According to B3LYP-D4/C-PCM, the second transition state in the aqueous cleavage of the B-N bond of B(OH)2-NHB(NH2)2 (a cluster model of boron nitride) by water (helped by H3PO4) (3 further explicit waters, etchant at 1 mol/L, associative path; at this point: H transfer) has an internuclear distance of the scissile B–N bond to the leaving group of 1.655 Å and a magnitude of the imaginary frequency ν‡ of 669 1/cm. According to ωB97M-V//r2SCAN+rVV10, the ligand transfer O* + NbCl5 → O-NbCl4* + Cl*, which hands Cl to a top In atom (originally bonded to 5 O) on In$_{2}$O$_{3}$ (bixbyite), (111) surface, no adsorbates (surface area of 1.78 nm² per cell) (remark: not checked against measurements; a higher saddle may lie on the way; other bonds change too) has a barrier height for the reverse reaction of 2.22 eV. According to PBE0-D3(BJ) on r2SCAN+rVV10 geometries, one CO2 molecule in a-SiCN:H with 21 at.% H (modeled as Si$_{46}$N$_{32}$C$_{26}$H$_{28}$) (diffusion bottleneck in a single cell, its center 1.41 Å from the closest atom of the guest-free glass, closest contact d(C–H) = 1.91 Å) (remark: not checked against measurements; the glass is a bond-switching model; for the intact gas, which may also react with the glass; the gas reacts beyond the saddle) has a permeation barrier (highest point on the lowest-barrier path through the glass, relative to the free gas) of 2.02 eV and a migration barrier from the lowest-energy site to the highest saddle point on the most favorable path through the glass of 1.57 eV. According to r2SCAN+rVV10, the reaction Mo(CO)6 → Mo(CO)5* + CO* at a full inhibitor layer of CF3COOH (bound by CF3COOH → C2OF3* + O* + ½ H2; 3.9 per nm²) on Mo (110), bare (A = 1.54 nm² per cell) (remark: not checked against measurements) has a reaction energy before product desorption, relative to the separated reactants of 0.00 eV. At the optB88-vdW//rev-vdW-DF2 level, splitting of chemisorbed SiHBr$_{3}$ into adsorbed SiHBr$_{2}$ and a bromine adatom on Si-terminated C54-type TiSi$_{2}$(111) (remark: not checked against measurements) shows a ΔE$_{rxn}$ (species adsorbed separately) of -0.71 eV. According to LAK on r2SCAN geometries, an In atom (neighbours O at 2.05, 2.10, 2.13, 2.16, 2.28 and 2.51 Å; nearest metal Ga at 2.81 Å; 4.12 Å from the defect) at interstitial H (charge 0; as unbonded H; nearest metals Zn at 2.3 Å, Ga at 2.5 Å, Zn at 2.7 Å, Ga at 2.7 Å and In at 2.7 Å) in amorphous phase of In-Ga-Zn-O with 1:2:1 cation stoichiometry (remark: a learned potential made the glass; this form is never the stable one in HSE06) has a l = 0 component of the spin population in the atom's PAW augmentation sphere of 0.005 electrons, a n$_{p}$↑ − n$_{p}$↓ within the atomic PAW sphere of 0.009 electrons and a n$_{d}$↑ − n$_{d}$↓ in the atom's PAW sphere of 0.002 electrons. At the rev-vdW-DF2 level, the Ru(10$\bar{1}$1)-mediated conversion of the SiOC(CH$_{3}$)(CHC(CH$_{3}$)(O)) adsorbate to acetylacetonate and Si adspecies (acac: acetylacetonate) shows a length of the breaking O-Si bond in the transition state of 2.37 Å, an imaginary frequency of the transition state (magnitude, rigid slab) of 106 1/cm, a q$_{Bader}$(ads) at the TS of -0.31 e and a ZPE correction to the forward barrier of -0.02 eV. At the CCSD(T)-corrected RPA+rSE//r2SCAN+rVV10 level, AlMe2Cl adsorbed on α-quartz SiO2(0001) with 9.7 geminal silanols per nm² (molecular adsorption, coverage 0.70 nm⁻²) (remark: not checked against measurements; counts from the monomer, though the vapour can be largely dimers) shows an adsorption energy, defined as E(adsorbate/surface) − E(surface) − E(free adsorbate) of -1.19 eV. According to r2SCAN+rVV10//rev-vdW-DF2, surface decomposition of AlHF* to AlH* + F* on the Al termination of Al$_{3}$Ta(110) (remark: this method puts whole depositions too far uphill) has a ΔE$_{rxn}$ (species adsorbed separately) of 0.78 eV. At the r2SCAN-D4//PBE0-D3(BJ) level, the gas-phase reaction SiH3(OMe) → SiH2(OMe) + H shows a BDE_298 of 367.2 kJ/mol. At the r2SCAN+rVV10//rev-vdW-DF2 level, CHNH adsorbed on Ni(111) (remark: the same calculation in rev-vdW-DF2 missed its lab check) shows a formation energy referenced to gas-phase CH$_{4}$, NH$_{3}$ and H$_{2}$ of 1.35 eV. At the r2SCAN-D4//ωB97X-D3(BJ) level, the gas-phase addition Mo((CH3)3CN)2(N(CH3)2)2 + NH3 → Mo((CH3)3CNH)((CH3)3CN)(N(CH3)2)2(NH2) (remark: not checked against measurements) shows a Δ‡H at 298 K (singlet PES, referenced to separated reactants) of 89.2 kJ/mol. According to r²SCAN, an In atom (neighbours O at 2.11, 2.11, 2.15, 2.16 and 2.24 Å; nearest metal Zn at 2.92 Å; 2.5 Å from the defect) at interstitial H (charge 0; as H on metal; nearest metals In at 2.3 Å, In at 2.5 Å, In at 2.6 Å, Ga at 2.7 Å and In at 2.8 Å) in low-density a-InGaZnO$_{4}$ model with ρ = 4.75 g·cm⁻³ (remark: a learned potential made the glass; the structure isn't a minimum in HSE06; this method's Ga and In couplings were 30 to 70% too small in two measured radicals; the isotropic part lacks core polarization; this form is never the stable one in HSE06) has a ¹¹⁵In isotropic hyperfine coupling constant of -135 MHz, a smallest-magnitude eigenvalue of the In-115 hyperfine matrix of -132 MHz, a middle eigenvalue of the In-115 hyperfine matrix (ordered by magnitude) of -134 MHz and an A$_{max}$(¹¹⁵In) (hyperfine principal value of largest magnitude) of -138 MHz. At the r²SCAN level, an added Al atom (bonded to 1 O at 1.76 Å and 3 N at 1.83 to 2.00 Å; 0.3 Å outside the electrode's outer plane) at Al on Ta's site (0.3 Å outside the electrode's outer plane) in a stack of a-Al$_{2}$O$_{3}$ between two TaN(001) contacts (4.8 extra O/nm²) (remark: one small model of the interface; the stack has a lower, rebuilt form) shows a ground-state QTAIM charge of Al of 2.52 e. At the PBEsol level, H migration by the interstitial mechanism in wurtzite BeO (P63mc) (path: the lowest for long-range travel within one plane, charge +1) (remark: not checked against measurements) shows a diffusion energy barrier of 0.56 eV. According to PBEsol, vacancy-compensated Mg-doped Pca2₁ HfO$_{2}$, Mg on 3.12% of cation sites and vacancies on 1.56% of O sites ((001) film, -2% biaxial strain, one Hf$_{31}$MgO$_{63}$ SQS) (remark: not checked against measurements) has a cell parameter a of 5.116 Å, a unit-cell dimension along the b axis of 4.915 Å and a c of 5.122 Å.